We ran DFT (r2SCAN) on an O atom (bonded to 1 In and 2 Ga; to 2 Ga and 1 Zn without the defect; 1.94 Å from the defect) at an O vacancy (charge +2; the missing O was bonded to 2 Ga and 2 Zn; nearest metals Ga at 2.1 Å, Zn at 2.2 Å, Zn at 2.3 Å, Ga at 2.3 Å and In at 3.4 Å) in a-InGaZnO₄ (cooling rate 3 K/ps) (remark: not checked against measurements; a learned potential made the glass; without the cell's charged background, about 0.2 eV higher per unit of positive charge; with the core hole its sign may differ) and found that its initial-state ΔBE(O 1s) vs. the O mean in the defect-free film is 0.01 eV and its initial-state oxygen 1s core-electron binding energy minus that of the same atom without the defect is 0.31 eV.